According to r2SCAN+rVV10, Mg3TeSe2 [P63/mmc] has a ρ of 4.48 g/cc, a decomposition energy ΔE_d (compound minus competing phases) of 39 meV/atom and a cohesive energy per atom of 3.51 eV atom⁻¹.
At the DFT (PBEsol) level, Li2PtAl3O6 [R-3m] shows a ρ of 6.07 g/cc and a total DOS at the Fermi energy of 0.05 per eV per atom.
According to r2SCAN meta-GGA, C3 Ga1 Yb1 [P6/mmm, no. 191] has a ρ of 6.91 g/cc, a cohesive energy per atom of 5.85 eV atom⁻¹ and a total DOS at the Fermi energy of 0.30 per eV per atom.
At the r2SCAN meta-GGA level, Mg6GeN2Se [Fm-3m] shows a ρ of 3.58 g/cc, a decomposition energy ΔE_d (compound minus competing phases) of 38 meV/atom and a cohesive energy per atom of 3.45 eV atom⁻¹.
At the r2SCAN+rVV10 level, Sc2 Se1 Si1 [I4_1/amd, no. 141] shows a ρ of 4.02 g/cc, a decomposition energy ΔE_d (compound minus competing phases) of 55 meV/atom, a cohesive energy per atom of 5.33 eV atom⁻¹ and a total DOS at the Fermi energy of 0.16 per eV per atom.
According to r2SCAN+rVV10, Sr3PbTe4 [Pm-3m] has a ρ of 5.60 g/cc, a decomposition energy ΔE_d (compound minus competing phases) of 6 meV/atom and a cohesive energy per atom of 4.02 eV atom⁻¹.
At the r2SCAN meta-GGA level, ScAg3In2 [P63/mmc] shows a ρ of 8.31 g/cc, a decomposition energy ΔE_d (compound minus competing phases) of 57 meV/atom, a cohesive energy per atom of 3.11 eV atom⁻¹ and a total DOS at the Fermi energy of 0.42 per eV per atom.
According to r2SCAN meta-GGA, Hf6 N7 Nb1 [R3m, no. 160] has a ρ of 13.02 g/cc, a decomposition energy ΔE_d (compound minus competing phases) of 18 meV/atom, a cohesive energy per atom of 7.40 eV atom⁻¹ and a total DOS at the Fermi energy of 0.08 per eV per atom.
At the r2SCAN meta-GGA level, Hf2 Mg1 N4 Ti1 [R-3m, no. 166] shows a ρ of 9.25 g/cc, a decomposition energy ΔE_d (compound minus competing phases) of 37 meV/atom, a cohesive energy per atom of 6.57 eV atom⁻¹ and a total DOS at the Fermi energy of 0.24 per eV per atom.
According to r2SCAN+rVV10, Ba1 Hg2 Te4 Zn1 [I-42m, no. 121] has a ρ of 7.14 g/cc, a decomposition energy ΔE_d (compound minus competing phases) of 79 meV/atom, a cohesive energy per atom of 2.59 eV atom⁻¹ and a total DOS at the Fermi energy of 0.09 per eV per atom.
At the r2SCAN+U level, Cu1 Ga1 O4 Ti1 [C2/m, no. 12] (spin-unpolarized) shows a ρ of 5.24 g/cc.
At the r2SCAN meta-GGA level, Mg7 N2 Sc3 [P-3m1, no. 164] shows a ρ of 2.41 g/cc, a cohesive energy per atom of 3.53 eV atom⁻¹ and a total DOS at the Fermi energy of 0.415 per eV per atom.
According to r2SCAN+rVV10, Ge5Te6 [R-3m] has a ρ of 6.31 g/cc, a decomposition energy ΔE_d (compound minus competing phases) of 24 meV/atom, a cohesive energy per atom of 3.25 eV atom⁻¹ and a total DOS at the Fermi energy of 0.50 per eV per atom.
At the r2SCAN meta-GGA level, Ag1 As1 In2 S2 [Cmc2_1, no. 36] shows a ρ of 5.10 g/cc, a decomposition energy ΔE_d (compound minus competing phases) of 22 meV/atom and a cohesive energy per atom of 3.24 eV atom⁻¹.
At the r2SCAN meta-GGA level, Mo1 Re2 Ta1 [Fm-3m, no. 225] shows a ρ of 17.18 g/cc, a decomposition energy ΔE_d (compound minus competing phases) of 81 meV/atom, a cohesive energy per atom of 7.35 eV atom⁻¹ and a total DOS at the Fermi energy of 0.63 per eV per atom.
According to r2SCAN meta-GGA, Ga3SiAs3 [R3] (no spin) has a ρ of 4.90 g/cc.
At the r2SCAN meta-GGA level, P4 Pd1 Si3 [P-43m, no. 215] shows a ρ of 3.57 g/cc and a cohesive energy per atom of 4.15 eV atom⁻¹.
According to r2SCAN+rVV10, Al1 Li1 Mg2 O4 [Cmmm, no. 65] has a ρ of 3.52 g/cc, a decomposition energy ΔE_d (compound minus competing phases) of 12 meV/atom and a cohesive energy per atom of 5.56 eV atom⁻¹.
According to r2SCAN meta-GGA, anatase titanium dioxide has a ρ of 3.88 g/cc, a decomposition energy ΔE_d (compound minus competing phases) of -151 meV/atom and a cohesive energy per atom of 6.78 eV atom⁻¹. As measured, TiO2 (I41/amd) has a density of 3.84 g/cm³ (anatase, theoretical density) and a cohesive energy of 6.5625 eV per atom (anatase, 0 K).
At the r2SCAN meta-GGA level, Hf8 Li3 Mg1 N16 Zr4 [I4/mmm, no. 139] shows a ρ of 9.52 g/cc, a decomposition energy ΔE_d (compound minus competing phases) of 29 meV/atom, a cohesive energy per atom of 6.69 eV atom⁻¹ and a total DOS at the Fermi energy of 0.12 per eV per atom.
According to r2SCAN meta-GGA, Ba1 Br1 F1 In1 [Cmcm, no. 63] has a ρ of 5.12 g/cc, a cohesive energy per atom of 4.17 eV atom⁻¹ and a total DOS at the Fermi energy of 0.14 per eV per atom.
At the r2SCAN+rVV10 level, Ba7 O6 [P-3m1, no. 164] shows a ρ of 5.76 g/cc, a decomposition energy ΔE_d (compound minus competing phases) of 20 meV/atom, a cohesive energy per atom of 5.11 eV atom⁻¹ and a total DOS at the Fermi energy of 0.21 per eV per atom.
According to r2SCAN+rVV10, F9 Mg1 Sb1 Si1 [R3c, no. 161] has a ρ of 3.80 g/cc and a cohesive energy per atom of 4.69 eV atom⁻¹.
According to r2SCAN+U, Mn1 Ni1 O6 Pt2 [Cmmm, no. 65] has a ρ of 9.16 g/cc and a decomposition energy ΔE_d (compound minus competing phases) of 85 meV/atom.